Calculated properties

[r2SCAN-D4//ωB97X-D3(BJ)] the gas-phase dissociative electron attachment e⁻ + SeHBr → SeBr⁻ + H (remark: not checked against measurements): 0 K thermochemical threshold energy = 0.56 eV
[DFT-HSE06] a-In–Ga–Zn–O with cation ratio In:Ga:Zn = 2:1:2, O vacancy (charge +1; the missing O was bonded to 2 Ga and 1 Zn; nearest metals Ga at 1.6 Å, Ga at 1.9 Å, Zn at 2.1 Å, Zn at 3.0 Å and In at 3.2 Å) (remark: not checked against measurements; a learned potential made the glass): energy relative to the average of the states with one more and one fewer electron (positive means this form is never stable) = 1.19 eV